[DFT (PBEsol)] PbSn3Te4 (Cmmm): isotropic Poisson ratio (VRH) = 0.241, polycrystalline P-wave velocity = 3.480 km s⁻¹, polycrystalline transverse sound velocity = 2.034 km s⁻¹, θD from the mean sound velocity = 212.2 K
[HSE06 hybrid DFT] Al2Ir2La (P4/nmm), (100) face, 12.8 Å film (remark: doubtful: it includes the strain energy of another functional's geometry): surface energy per unit area = 1.68 J/m2
[PET-OMAD-S (machine-learned potential)] La6Al7 (R-3m): cell volume per atom = 24.2 Å³ per atom
[HSE06 hybrid DFT] Nb2CSSe, neutral Se vacancy in a sheet, 35-atom cell: density of electronic states g(E) within roughly 0.4 eV on either side of the Fermi level = 0.235 states/eV per atom
[r2SCAN+rVV10] ZrTe3 (P21/m), substitutional I impurity at the Te site (site 1 of 3), 1 in 24: energy of substitution = -0.40 eV
[optB88-vdW] RuRh4Pt7 (P-3m1): density of electronic states g(E) within roughly 0.4 eV on either side of the Fermi level = 1.526 states/eV per atom
[r2SCAN+D3(BJ)] SrCdAsI (R-3m), sheet, 2 layers: electron affinity χ = 4.65 eV
[HSE06 hybrid DFT] BiFr3, film, in (110) orientation,, about 10 Å thick, with Li for the outermost Fr: work function = 3.07 eV
[HSE06 hybrid DFT] Cu5Ge (Cmmm), neutral Cu antisite on the Ge site, 36-atom cell: density of electronic states g(E) within roughly 0.4 eV on either side of the Fermi level = 0.243 states/eV per atom
[optPBE-vdW] Na5BrI4 (I4/mmm), (110) surface, 12.7 Å film: electron affinity χ = 2.49 eV
[HSEsol] ordered WSe0.5Te1.5, two-dimensional crystal (remark: doubtful): electron affinity χ = 3.75 eV
[r2SCAN meta-GGA] PdPt4MnAs (P4/mmm), substitutional Mo impurity at the Mn site, 1 in 4: energy of substitution = 1.17 eV
[WC] Si2Te3, substitutional Al impurity at the Si site (4-fold site) in a sheet, 1 in 16: work function = 4.69 eV
[r2SCAN meta-GGA] Au4YCa3 (Im-3m), neutral interstitial O, 32-atom cell: displacement d_max of the most displaced host atom = 0.533 Å
[TM] HfTiO4 (Pnc2), neutral Hf vacancy, 24-atom cell: calculated largest energy gap near the Fermi level = 2.165 eV, calculated ε(lowest unoccupied) − ε(highest occupied) = 0.024 eV [lab value: HfTiO4 (orthorhombic, Pbcn): optical gap 3.42 eV (film, as deposited, indirect allowed transition, XPS Hf:Ti 0.48:0.52, optical absorption)]
[HSE06 hybrid DFT] Ti2NbIn (Fm-3m): density of electronic states g(E) within roughly 0.2 eV on either side of the Fermi level = 0.685 states/eV per atom, average vF = 4.586 10⁵ m/s
[r2SCAN meta-GGA] Ni3ZrHf2Mg3 (Amm2): ρ = 7.594 g/cm3, average nearest-neighbor distance ⟨dNN⟩ = 2.621 Å, cell length a = 3.503 Å, cell length b = 12.33 Å, unit-cell parameter c = 7.062 Å, average distance d_avg from Zr to the 11 nearest atoms = 2.945 Å
[DFT (PBEsol)] PdNiGe2 (P21/m), (010) surface, 7.0 Å film: work function = 4.59 eV
[DFT (PBEsol)] Al3CuPd2 (P-3m1), (11-20) face, 8.5 Å film: work function = 4.74 eV
[DFT (PBEsol)] Fe2CoNi3 (Cmmm): density of electronic states g(E) within roughly 0.4 eV on either side of the Fermi level = 0.829 states/eV per atom, spin polarisation of the electronic states near the Fermi level = -48.81 %, maximum spin magnetic moment on a single atom = 2.693 μ_B
[HSE06 hybrid DFT] V2Zr (P63/mmc), (10-10) face, 13.4 Å film (remark: doubtful: it includes the strain energy of another functional's geometry): surface energy per unit area = 1.88 J/m2
[PET-MAD-S 1.6 (machine-learned potential)] Nb2Rh (I4/mcm): isotropic shear modulus μ (Hill approximation) = 51.14 GPa, isotropic Young's modulus in the Voigt–Reuss–Hill (VRH) scheme = 141.0 GPa, C11 = 256.3 GPa, C12 = 148.2 GPa, C13 = 157.9 GPa, C33 = 302.4 GPa
[TM] C38-type AlMnGe, substitutional Ti impurity at the Mn site, 1 in 8 (remark: doubtful: it includes the strain energy of another functional's geometry): energy of substitution = -0.13 eV
[r2SCAN meta-GGA] Ni4PtCo2 (Imm2), (100) face, 5.1 Å film: magnetic moment = 1.12 μB/atom
[r2SCAN meta-GGA] Ni6Si7Ge (Pm): average distance d_avg from Si to the 6 nearest atoms = 2.389 Å, average distance d_avg from Ge to the 6 nearest atoms = 2.414 Å
[BEEF-vdW] Zr6AgZn (Pm-3): cell volume per atom = 21.3 Å³ per atom
[LAK] Al2GaB3N6 (P31m): cell volume per atom = 8.5 Å³ per atom
[AK13] InAl7P4As4 (Pm), neutral As interstitial, 32-atom cell: calculated largest energy gap near the Fermi level = 0.722 eV, calculated ε(lowest unoccupied) − ε(highest occupied) = 0.000 eV
[r2SCAN meta-GGA] CoAuO2 (R-3m), (10-10) face, 8.3 Å film: maximum spin magnetic moment on a single atom = 2.287 μ_B
[PET-OMat-S (machine-learned potential)] VTi3Zr2N8 (Cm): cell volume per atom = 10.4 Å³ per atom
[r2SCAN meta-GGA] 3R beta-CuCNS, substitutional B impurity at the C site, 1 in 13 (remark: doubtful): total magnetic moment per cell = 0.500 μ_B, maximum spin magnetic moment on a single atom = 0.100 μ_B
[DFT-LDA] Sr2Au4AgSn3 (P-4m2), neutral Au vacancy (site 1 of 3), 30-atom cell, from the pure elements (remark: doubtful: it includes the strain energy of another functional's geometry): formation energy = 0.97 eV